compound  case  theory  remark  average N–Si bond length (3 bonds of the defect N, 64-site supercell, single k-point) [Å]
Si  N_i-Sn_Si associate, Cs geometry, charge q = +1  PBEsol at r2SCAN's lattice  the structure may be metastable in r2SCAN  1.745